r2SCAN gives AgPt2PdCa4 (R-3m, no. 166) a ⟨V_Bader⟩(Ca) of 13.3 Å^3, a ⟨V_Bader⟩(Pd) of 28.1 Å^3, a ⟨V_Bader⟩(Pt) of 33.1 Å^3 and a ⟨V_Bader⟩(Ag) of 27.1 Å^3.

r2SCAN predicts that RuPdAg2F8 (P-1, no. 2) has an electric field gradient V_zz at Ag of 3.02 ×10²¹ V/m², a η of the EFG at Ag of 0.38, an electric field gradient V_zz at Ru of 17.0 ×10²¹ V/m², a η of the EFG at Ru of 0.69, a magnitude of the Ru quadrupole coupling constant of 189 MHz and a frequency of the uppermost Ru NQR line of 52.6 MHz.

r2SCAN predicts that Zn9HfMg2 (R-3m, no. 166) has an average net Bader charge per Mg atom of 1.58 e, an average net Bader charge per Hf atom of 1.36 e and an average net Bader charge per Zn atom of -0.50 e.

r2SCAN predicts that Sn2ZnAgBa (I-4m2, no. 119) has an electric field gradient V_zz at Zn of -2.23 ×10²¹ V/m², a η of the EFG at Zn of 0.00, a magnitude of the Zn quadrupole coupling constant of 6.58 MHz, a frequency of the uppermost Zn NQR line of 1.97 MHz, an electric field gradient V_zz at Sn of 8.76 ×10²¹ V/m² and a η of the EFG at Sn of 0.47.

r2SCAN gives CaGaAl (P63mc) a lightness in the CIE L*a*b* color space of 86, a colour parameter a* of -1, a CIE 1976 b* coordinate of 6 and a CIELAB chroma C* of 6.

r2SCAN gives Sc5CoAu4 (P4/mmm) a volume per atom of 18.7 Å^3/atom.

r2SCAN predicts that MnK3H5 (I4/mcm, no. 140) has an electric field gradient V_zz at Mn of -2.21 ×10²¹ V/m², a η of the EFG at Mn of 0.00, a magnitude of the Mn quadrupole coupling constant of 17.6 MHz and a frequency of the uppermost Mn NQR line of 5.28 MHz.

r2SCAN+rVV10 predicts that SrBa3Sb2 (Immm, no. 71) has a formation enthalpy of -1.09 eV per atom.

r2SCAN predicts that SrNbO2N (P4mm) has a shortest Nb–N bond length of 1.80 Å, a shortest Nb–O bond length of 2.02 Å and a shortest Sr–O bond length of 2.62 Å.

r2SCAN predicts that Sc3Pt2Au3 (P-62m) has a maximum ρλ over the transport axes of 16.6 ×10⁻¹⁶ Ω m².

r2SCAN gives Ru2SbAs3 (Pm, no. 6) an effective mass of holes at an angle of 7° to [10−1] of 0.28 mₑ, an effective mass of holes in the b direction of 0.54 mₑ and an effective mass of holes in the [101] direction of 0.60 mₑ.

r2SCAN gives AlTh2H4 (I4/mcm, no. 140) a ⟨V_Bader⟩(Th) of 22.0 Å^3, a ⟨V_Bader⟩(Al) of 24.7 Å^3 and a ⟨V_Bader⟩(H) of 6.6 Å^3.

r2SCAN predicts that GaYLa (Pnma, no. 62) has a ⟨V_Bader⟩(La) of 29.0 Å^3, a ⟨V_Bader⟩(Y) of 20.3 Å^3 and a ⟨V_Bader⟩(Ga) of 38.1 Å^3.

r2SCAN+rVV10 predicts that Sr2Pd3BiSb4 (P-4m2) has an electric field gradient V_zz at Sr of 3.13 ×10²¹ V/m², a η of the EFG at Sr of 0.07, a magnitude of the Sr quadrupole coupling constant of 23.1 MHz, a frequency of the uppermost Sr NQR line of 3.85 MHz, an electric field gradient V_zz at Bi of -17.8 ×10²¹ V/m² and a η of the EFG at Bi of 0.00.

r2SCAN+U gives PuNiKBr6 (P-31c, no. 163) an average net Bader charge per K atom of 0.87 e, an average net Bader charge per Ni atom of 1.06 e, an average net Bader charge per Pu atom of 1.96 e and an average net Bader charge per Br atom of -0.65 e.

r2SCAN predicts that Rh4ZrSc3 (R-3m, no. 166) has an electric field gradient V_zz at Zr of 0.03 ×10²¹ V/m².

r2SCAN+U predicts that VNiMg30O32 (P4/mmm, no. 123) has a bulk modulus B_0 of 169 GPa.

r2SCAN gives YKHP3O10 (P-1, no. 2) a C45 of 6.3 GPa, a C46 of 6.8 GPa and a C56 of 6.7 GPa.

r2SCAN shifted to the HSE06 gap+SOC predicts that YTlCs2F6 (Fm-3m, no. 225) has a photon energy hν at the 10 per micron onset of direct absorption of 5.85 eV, an absorption coefficient at 589 nm from direct transitions of 0.00 per μm and a theoretical maximum power conversion efficiency of a 0.5 μm thick solar cell from direct absorption of 0.0 %.

r2SCAN predicts that Ga3RuZr3Ge2 (P-62m, no. 189) has a ħω_p (intraband, unscreened) of 3.08 eV, a lowest plasmon energy of 16.86 eV, a percentage of solar radiation absorbed by an opaque slab of 47 %, a VLT (10 nm film) of 22 %, a hyperbolic bandwidth of 0.00 eV and a mean ε2 over 800–2500 nm (interband only, no Drude term) of 29.

r2SCAN gives BiPtScO6 (P42nm) a number of 6s electrons per bismuth atom in filled states of 1.1, a mean energy of the filled bismuth 6s states measured from the valence band edge of -9.75 eV, a number of 6p electrons per bismuth atom in filled states of 1.1, a mean energy of the filled bismuth 6p states measured from the valence band edge of -5.08 eV, a number of 5d electrons per platinum atom in filled states of 7.5 and a mean energy of the filled platinum 5d states measured from the valence band edge of -3.93 eV.

r2SCAN+rVV10 predicts that GaAg2Se3 (Cc, no. 9) has a shortest Ga–Se bond length of 2.38 Å and a shortest Ag–Se bond length of 2.56 Å.

r2SCAN+rVV10 gives PaHBr2 (P6_3/mmc, no. 194) a ⟨V_Bader⟩(Pa) of 20.4 Å^3, a ⟨V_Bader⟩(H) of 6.7 Å^3 and a ⟨V_Bader⟩(Br) of 32.8 Å^3.

r2SCAN predicts that Ca3Ag2In9 (Immm) has a number of 4d electrons per silver atom in filled states of 9.8, an occupied Ag 4d band centre relative to E_F of -5.37 eV, a number of 5s electrons per indium atom in filled states of 1.2, an occupied In 5s band centre relative to E_F of -6.04 eV, a number of 5p electrons per indium atom in filled states of 2.4 and an occupied In 5p band centre relative to E_F of -3.03 eV.